| crystal | space group | case | functional | remark | formation energy E<sub>f</sub> [eV] |
|---|---|---|---|---|---|
| CGeSi | Cm | neutral Si vacancy defect (Vac<sub>Si</sub>) (next to 2 C), relative to the pure elements, supercell of 36 atoms | MACE-MPA-0 (machine-learned potential) | doubtful: it relaxed to a cell whose proportions differ from the given one's by over 8% | 1.75 |